Mg2Pb2SnS5 (R3m, No. 160); PET-MAD-S 1.6 (machine-learned potential) (remark: without LO-TO splitting); highest optical phonon frequency at Γ: 327 cm-1
double perovskite LiLa2NbO6, under biaxial strain of +1% in the (001) plane; DFT-PBEsol (remark: without LO-TO splitting); highest optical phonon frequency at Γ: 700 cm-1
WCuAl4 (I4/mmm); DFT-PBEsol (remark: without LO-TO splitting); highest optical phonon frequency at Γ: 414 cm-1
ScAgGa2 (P4/mmm, No. 123); DFT-PBEsol (remark: without LO-TO splitting); highest optical phonon frequency at Γ: 247 cm-1
LuWN3 (Ama2, No. 40); DFT-PBEsol (remark: without LO-TO splitting); highest optical phonon frequency at Γ: 930 cm-1
YMnSi (P4/nmm); r²SCAN+D3(BJ) (remark: without LO-TO splitting); highest optical phonon frequency at Γ: 358 cm-1
In2B3As3Sb2 (Imm2, No. 44), 16 GPa; PET-MAD-S 1.6 (machine-learned potential) (remark: doubtful: it relaxed to a cell whose proportions differ from the given one's by over 8%; without LO-TO splitting); highest optical phonon frequency at Γ: 740 cm-1
VGaF6 (R-3, No. 148); DFT (LDA) (remark: doubtful: it relaxed to a cell whose proportions differ from the given one's by over 8%; without LO-TO splitting); highest optical phonon frequency at Γ: 616 cm-1
Pt2SSe3 (P-3m1, No. 164); r²SCAN+rVV10 (remark: without LO-TO splitting); highest optical phonon frequency at Γ: 323 cm-1
Cd2HgSTe2 (Imm2); DFT (r2SCAN) (remark: without LO-TO splitting); highest optical phonon frequency at Γ: 233 cm-1
MnCoPtNi (Pmmm), +1.5% biaxial strain in the (001) plane, other dimensions held; DFT (r2SCAN) (remark: without LO-TO splitting); highest optical phonon frequency at Γ: 252 cm-1
Sn2SiSe6 (R-3, No. 148), in the unit cell of Sn2GeSe6; rVV10 (remark: without LO-TO splitting); highest optical phonon frequency at Γ: 304 cm-1
Cu3AsS4 (P-43m, No. 215), under biaxial strain of +1.6% in the (001) plane; hybrid DFT (HSE06) (remark: without LO-TO splitting); highest optical phonon frequency at Γ: 350 cm-1
ScMn2Si2 (I4/mmm, No. 139), in the unit cell of ErMn2Si2; DFT-PBEsol (remark: without LO-TO splitting); highest optical phonon frequency at Γ: 431 cm-1
InGaAl2Sb2As2 (Cm), +1.2% uniaxial strain along [010]; DFT-PBEsol (remark: without LO-TO splitting); highest optical phonon frequency at Γ: 332 cm-1
Fe2PtPd (P4/mmm, No. 123); DFT-PBEsol (remark: without LO-TO splitting); highest optical phonon frequency at Γ: 248 cm-1